First-principles data

| Formula | Space group | Case | Theory | Remark | Result |
|---|---|---|---|---|---|
| β-Si3N4(0001) slab terminated by 6.0 NH2 and 6.0 NH per square nanometer of surface | - | Ti atom (in C6H18N3Ti; bonded to 3 N, and to N of the surface) of the adsorbed product of the step N-H* + Ti(NMe2)4 → N-Ti(NMe2)3* + HNMe2, θ = 0.67 nm⁻² | r2SCAN ΔSCF on r2SCAN+rVV10 geometries | not checked against measurements; the product may have lower forms; less sure for a transition metal in a compound | initial-state part of the Ti 2p3/2 shift (relative to Ti bonded to 4 N in gaseous Ti(NMe2)4) 0.27 eV |
| Sc2RuIn | #123 | - | RPBE + Boltzmann transport | the same calculation in r2SCAN missed its lab check | ρ_ph along the a axis at 373 K 24.4 μΩ cm; phonon-limited electrical resistivity along c at 373 K 12.5 μΩ cm; directionally averaged electron-phonon resistivity at 373 K 18.5 μΩ cm |
| wurtzite AlN with Si on 8.33% of the cation sites and C on 8.33% of the anion sites | - | stress-free, one quasi-random Al44Si4C4N44 cell | r2SCAN+rVV10 | - | mean Born effective charge of aluminum at right angles to the c axis 2.54 e; mean Z*_∥(Al), parallel to c 2.71 e; mean Born effective charge of silicon at right angles to the c axis 2.92 e; mean Z*_∥(Si), parallel to c 2.98 e; mean Born effective charge of nitrogen at right angles to the c axis -2.57 e; mean Z*_∥(N), parallel to c -2.74 e |
| bare Cu(111) vs. methylated a-SiO2 as a SiOCH model (2.8 nm⁻² Si-CH3, 1.4 nm⁻² OH) | - | initial uptake of bis(ethylcyclopentadienyl)ruthenium after the inhibitor 1,3-dimethylimidazol-2-ylidene (100 Pa; a layer with a one-molecule gap in each cell wherever it stays), partial pressure of the precursor: 10 Pa | transition-state theory on rev-vdW-DF2//r2SCAN+rVV10 (no better than guessing on published processes) | this method missed its lab check on sticking probabilities; first steps on ideal surfaces, not a film's selectivity; one patch of a glass that a learned potential made; the slab may have a lower form; this approach missed its lab check on selectivity; uptake on Cu(111) is rough; uptake on SiOCH may be too high | base-10 logarithm of the uptake rate on Cu(111) relative to SiOCH at 250 °C 4.0; base-10 logarithm of the uptake rate on Cu(111) relative to SiOCH at 350 °C 2.8 |
| sinoite (Si2N2O) | - | Cu incorporated on the Si sublattice (Cu_Si), charge +1, spin 2, about C1 symmetry, nucleus: Si with 1 O at 1.61 Å and 3 N at 1.71 to 1.74 Å, 3.15 Å from the atom with the most spin, mean of 2 alike | PBEsol on HSE06 geometries | - | integrated spin magnetization in the atom's Voronoi volume 0.008 electrons |
| O vacancy near the interface of amorphous HfO2 on single-layer WS2 | - | 1.1 Å into the amorphous HfO2 from interface 1, total charge +2, reaction: H in the O vacancy + H on a nearby anion → the vacancy + H2 | r2SCAN+rVV10 + transition-state theory with a kT/h prefactor | one path at one site in one model; may include a change elsewhere in the stack; not checked against measurements | base-10 logarithm of the reverse rate constant (s⁻¹) including zero-point energy at 125 °C -0.5; base-10 logarithm of the reverse rate constant (s⁻¹) including zero-point energy at 400 °C 5.2 |
| amorphous indium gallium zinc oxide with an atomic ratio of In:Ga:Zn = 4:2:3 | - | O atom (neighbours Zn at 2.02 Å (which has 4 O), In at 2.04 Å (5 O), Zn at 2.11 Å (5 O), In at 2.12 Å (6 O)), melt-quench model no. 1, without defects, 1 eV smearing, energy calibration from the experimental ZnO peak position | r2SCAN with half a core hole | not checked against measurements; a learned potential made the glass | peak absorption cross section at the oxygen K edge (1st peak out of 5) 0.76 Mb; σ_abs at O K-edge peak 2 of 5 0.66 Mb; absolute height of the 3rd of 5 oxygen K-edge absorption peaks 0.95 Mb; absolute height of the 4th of 5 oxygen K-edge XAS peaks 1.18 Mb; absolute height of the 5th of 5 oxygen K-edge XAS peaks 0.41 Mb |
| Pca2₁ HfO2 with 6.25% Al on cation sites and compensating vacancies on 1.56% of O sites, dopants filling adjacent cation planes perpendicular to the b axis in turn | - | fully relaxed Hf30Al2O63 supercell | HSE06 | not checked against measurements | isotropic aggregate bulk modulus, (K_V + K_R)/2 183 GPa; G_VRH 96 GPa |